DFT results

Task: estimate the RPBE//r2SCAN+rVV10 result for the reaction La* + F* + HCl(g) → LaCl* + HF(g) at a top La atom (originally bonded to 9 F) on LaF$_3$(0001) (A = 1.33 nm² per surface cell) (remark: not checked against measurements).
Answer: reaction energy of the ligand's uptake 0.07 eV

Q: What does harmonic transition-state theory on rev-vdW-DF2 give for the Rh(211) surface reaction C2(ad) → 2 C(ad) (remark: this method missed its lab check on barriers)?
A: The log10 of the rate constant of the forward reaction in s⁻¹ at 200 °C is -1.9, the log10 of the rate constant of the forward reaction in s⁻¹ at 300 °C is 0.8, the log10 of the rate constant of the forward reaction in s⁻¹ at 400 °C is 2.6 and the common logarithm of the rate constant of the back reaction in s⁻¹ per site, at 300 °C and unit coverages is -4.4.

Task: estimate the HSE06 result for B replacing Hf (BHf) in hafnon (hafnium silicate).
Answer: closest boron–oxygen distance, charge state -1 1.37 Å and displacement of B from the lattice site in charge state -1 1.41 Å

Q: What does LAK + Landauer transport give for the (31-41) twin boundary in hexagonal close-packed osmium (remark: the same calculation in r2SCAN missed its lab check)?
A: The areal resistance is 1.79 fΩ m², the average electron reflection coefficient is 67.1 % and the Landauer conductance per unit area is 0.3758 ×10¹⁵ S/m².